First-principles data

With DFT-LDA, we obtain for Sr2H2BrCl in No. 99 a mixing energy relative to SrHCl and SrHBr in the P4/nmm structure of 7.149 meV per atom.